{"compound": "amorphous InGaZnO4 of low density (5.24 g/cm³)", "system": "In atom (neighbours O at 2.05, 2.17, 2.18, 2.20, 2.32 and 2.60 Å; nearest metal Zn at 3.13 Å; 4.5 Å from the defect) at an O vacancy (charge +1; the missing O was bonded to 2 Ga and 1 Zn; nearest metals Ga at 1.8 Å, Ga at 1.8 Å, Zn at 2.2 Å, Ga at 3.2 Å and In at 3.4 Å)", "method": "HSE06 on r2SCAN geometries", "remark": "a learned potential made the glass; this form is never the stable one in HSE06", "s-projected atomic spin population (PAW sphere) [electrons]": 0.003, "p component of the local spin magnetization in the PAW sphere [electrons]": 0.001, "d spin density integrated over the atom's PAW sphere [electrons]": 0.001}